Calculated properties

According to PET-OMat-S (machine-learned potential), CoNiSi2Ge2 [P4mm] (1 + 1 superlattice) has a heat of formation of -0.28 eV per atom.

At the WC level, CoNiPtCu<sub>3</sub> [P3m1, no. 156] ((1+1) SL) (remark: doubtful: it includes the strain energy of another functional's geometry) shows a heat of formation of 0.03 eV per atom.

At the r²SCAN level, TiWAl<sub>2</sub>Co<sub>2</sub> [Imm2, no. 44] ((1+1) SL) (remark: doubtful: it includes the strain energy of another functional's geometry) shows a heat of formation of -0.25 eV per atom.

At the GGA-PBE level, SrZn<sub>2</sub>N<sub>2</sub> [P-3m1, no. 164] shows a heat of formation of -0.27 eV per atom.

At the GGA-PBEsol level, ordered Hf<sub>0.5</sub>Ti<sub>0.5</sub>H<sub>2</sub> [P4/mmm, no. 123] ((1+1) SL) shows a heat of formation of -0.59 eV per atom.

According to LDA, a two-dimensional (2D) nanosheet of TiSe<sub>2</sub> (titanium diselenide) has a heat of formation of -1.09 eV per atom.

At the PET-OMat-S (machine-learned potential) level, a two-dimensional (2D) nanosheet of TaS<sub>2</sub> (tantalum disulfide) (remark: doubtful: it includes the strain energy of another functional's geometry) shows a heat of formation of -1.06 eV per atom.

According to GGA-PBEsol, ordered Na<sub>0.5</sub>Li<sub>0.5</sub>Se [P3m1, no. 156] has a heat of formation of -0.82 eV per atom.